As$_3$Cd$_4$Cs in P4/mmm, #123 was studied in PET-OMAD-S (machine-learned potential), where its Hill shear modulus equals 15.06 GPa, its Hill-averaged Young's modulus equals 38.52 GPa, its elastic stiffness constant C$_{11}$ equals 68.24 GPa, its elastic stiffness constant C$_{12}$ equals 16.56 GPa, its elastic stiffness constant C$_{13}$ equals 16.44 GPa and its elastic stiffness constant C$_{33}$ equals 36.71 GPa. CuNiTa in P-6m2, #187 was studied in EAM (force field), where its Hill shear modulus equals 53.87 GPa, its Hill-averaged Young's modulus equals 143.9 GPa, its elastic stiffness constant C$_{11}$ equals 208.2 GPa, its elastic stiffness constant C$_{12}$ equals 100.4 GPa, its elastic stiffness constant C$_{13}$ equals 98.69 GPa and its elastic stiffness constant C$_{33}$ equals 319.9 GPa.